{"formula": "α-cristobalite SiO₂(101) surface with 4.9 single silanol groups per nm²", "case": "band of the bend of OH bonded to Si (mixed with the rock of CH3 bonded to N; antisymmetric N-C stretch of CH3 bonded to N; the highest in wavenumber of 3 such; one mode per cell) at the reacting site after the step O-H* + HfCp(NMe2)3 → O-Hf(C5H5)(NMe2)2* + HNMe2, 1.6 nm² surface cell", "xc": "r²SCAN+rVV10", "remark": "the product may have lower forms", "contribution of the assigned motion to the band [%]": 49}